orthorhombic Al3 Ir5 (Cmmm) by PBEsol -> energy of formation -0.56 eV/atom
Na2CdSTe (P3m1) by r2SCAN -> energy of formation -1.02 eV/atom
tetragonal Au1 Ru1 Sn1 Ti1 (I-4m2) by LDA -> energy of formation -0.30 eV/atom
cubic LaAlO3 (Pm-3m) by RPA@r2SCAN -> energy of formation -3.63 eV/atom; vs measured: LaAlO3 (perovskite, R-3c): formation enthalpy -1801.6 kJ/mol (298 K)
tetragonal Br2 Cl4 Cs2 Te1 (I4/mmm) by HSE06 -> energy of formation -1.32 eV/atom
hexagonal P1 Rb1 Zn1 (P63/mmc) by PET-OMat-S+D3(BJ) (machine-learned potential) -> energy of formation -0.41 eV/atom
Nb3Al3Si2C4 (P-3m1) by PET-OMat-S (machine-learned potential) -> energy of formation -0.10 eV/atom
tetragonal Al1 Cu1 Ga1 (P4/nmm) by PBEsol -> energy of formation -0.15 eV/atom